* wurtzite magnesium telluride: MS2 calculated energy gap 3.15 eV; vs lab value: band gap 3.49 eV (β, wurtzite, direct)
* rhombohedral indium fluoride (R3̄c, rhombohedral): MS2 lattice parameter along the a axis 5.382 Å, cell length c 14.479 Å; vs lab value: a = 5.419, c = 14.43 Å (VF3 type)